Simulation summary

* NiIrSrBaO6 (space group #216): DFT-PBEsol (remark: doubtful: the cell and its end members may not have kept one structure) ΔH_mix relative to Ba2IrNiO6 (Fm-3m) and Sr2IrNiO6 (Fm-3m) 5.017 meV per atom